PBEsol gives CsRbPdSe2 (C2/m) (C2/m order with 36% unlike pairs) a total energy minus that of the C2/m configuration in which 71% of pairs are unlike of -3.079 meV/atom.